First-principles data

According to ωB97M-V/SMD//B3LYP-D4 with no outer waters, [TaO(C₃H₂O₄)(OH)₂(H₂O)]- in aqueous media (distorted octahedral, singlet, ligand bound by 2 carboxyl O; ligand, in any protonation state: malonate) has a WBI of the Ta–O bond to the ligand's carboxyl group of 0.48, a Wiberg bond order between Ta and the oxo ligand of 1.73, a smallest WBI between Ta and coordinated OH⁻ of 0.81, a WBI_max(Ta–OH) of 0.82 and a Wiberg bond index between tantalum and the aqua ligand of 0.19.